Simulation summary

## PbTiO3 (PTO) (P4mm), +3.6% biaxial strain parallel to (100)
GW (G0W0 from PBE) results
calculated band gap: 3.16 eV

## GeSiAs2O (Cc), -1.2% biaxial strain parallel to (100)
DFT (PBEsol) results
hole mass (harmonic mean over directions): 0.463 m_e
energy relative to the unstrained cell: 1.034 meV/atom
mean in-plane stress, positive in tension: -0.627 GPa

## GeBi2S2Te2 (Imm2)
DFT (PBE) results
volume: 34.0 Å³/atom

## wurtzite zinc sulphide (P6_3mc), ε_[11-20] = +2.4%, uniaxial
Stillinger-Weber (force field) results
energy relative to the unstrained cell: 2.143 meV/atom
uniaxial stress, positive in tension: 1.558 GPa